First-principles data

| Crystal | Symmetry | Case | Method | Remark | Result |
|---|---|---|---|---|---|
| 4H-SiC | P63mc | O on C's site next to O on C's site, 4H polytype, charge +1, spin 1/2, on the hexagonal site of C and the hexagonal site of C, about C1 symmetry, nucleus: C with 4 Si at 1.87 to 1.89 Å, 1.87 Å from the atom with the most spin | r2SCAN on HSE06 geometries | this charge is never the stable one; in a test radical the isotropic part was over 25% off the all-electron value | A_iso(¹³C) 41.4 MHz; ¹³C anisotropic hyperfine parameter b (A∥ = a + 2b) 5.72 MHz |
| diamond cubic Si | - | substitutional Zn paired with substitutional C, charge -1, spin 1/2, about Cs symmetry, nucleus: C with 3 Si at 1.93 to 1.94 Å and 1 Zn at 2.12 Å, part of the defect, 3.99 Å from the atom with the most spin | r2SCAN on HSE06 geometries | in a test radical the isotropic part was over 25% off the all-electron value | A_iso(¹³C) -0.68 MHz; ¹³C anisotropic hyperfine parameter b (A∥ = a + 2b) 1.26 MHz |
| C | Fd-3m | Cu on C's site, charge -2, spin 1/2, about Cs symmetry, nucleus: C with 4 C at 1.49 to 1.56 Å, 2.6 Å from the atom with the most spin, mean of 3 alike | r2SCAN on HSE06 geometries | in a test radical the isotropic part was over 25% off the all-electron value | A_iso(¹³C) -14.7 MHz; ¹³C anisotropic hyperfine parameter b (A∥ = a + 2b) 0.70 MHz |
| β-Si₃N₄ | P6₃/m, #176 | C interstitial, charge 0, spin 1, about Cs symmetry, nucleus: C with 1 N at 1.40 Å and 3 Si at 1.86 Å, part of the defect, 1.4 Å from the atom with the most spin | HSE06 hybrid DFT | - | A_iso(¹³C) -20.0 MHz; ¹³C anisotropic hyperfine parameter b (A∥ = a + 2b) -0.53 MHz; N↑ − N↓ in the atom's Voronoi cell 0.112 electrons; atomic s spin population ρ_s (PAW sphere) -0.005 electrons; N_p↑ − N_p↓ in the atom's PAW sphere 0.019 electrons |
| alpha-Al₂O₃ | - | C dopant on an Al site, charge +3, spin 1, about C1 symmetry, nucleus: C with 3 O at 1.29 to 1.30 Å, part of the defect, 2.84 Å from the atom with the most spin | r2SCAN on HSE06 geometries | in a test radical the isotropic part was over 25% off the all-electron value | A_iso(¹³C) -0.05 MHz; ¹³C anisotropic hyperfine parameter b (A∥ = a + 2b) 0.49 MHz |
| monoclinic HfO₂ | P2₁/c, #14 | O vacancy paired with a C dopant on an O site, charge -1, spin 1/2, on the O site with 4 Hf at a mean 2.20 Å and the O site with 3 Hf at a mean 2.08 Å, about C1 symmetry, nucleus: C with 4 Hf at 2.09 to 2.17 Å, part of the defect, 4.36 Å from the atom with the most spin | r2SCAN on HSE06 geometries | in a test radical the isotropic part was over 25% off the all-electron value | A_iso(¹³C) 11.5 MHz; ¹³C anisotropic hyperfine parameter b (A∥ = a + 2b) 4.53 MHz |
| alpha-quartz SiO2 | P3221 | C on Si's site next to Sn on Si's site, charge +1, spin 1/2, about C1 symmetry, nucleus: C with 3 O at 1.26 to 1.29 Å, part of the defect, 2.53 Å from the atom with the most spin | DD-PBE0 on HSE06 geometries | - | A_iso(¹³C) 0.11 MHz; ¹³C anisotropic hyperfine parameter b (A∥ = a + 2b) 1.04 MHz; N↑ − N↓ in the atom's Voronoi cell -0.001 electrons |